Simulation summary

We ran GGA-PBEsol on Cs (space group Im-3m) and found that its average DOS within approximately ±0.4 eV of the Fermi level is 1.203 states/eV per atom.

We ran r2SCAN+D3(BJ) on trigonal ordered Hf0.5Zr0.5Se1.5Te0.5 (space group P3m1, #156) and found that its average DOS within approximately ±0.4 eV of the Fermi level is 0.155 states/eV per atom.

When a neutral vacancy on the Sn sublattice in rhombohedral ordered Sn0.25Ge0.75 (space group R3m, #160) (supercell of 28 atoms) is calculated with r²SCAN, the average DOS within approximately ±0.4 eV of the Fermi level is 0.227 states/eV per atom.

We ran LAK on Sb substituting for Si in Sn3Ge2Si (space group P3m1) (1 in 4) and found that its average DOS within approximately ±0.4 eV of the Fermi level is 0.153 states/eV per atom.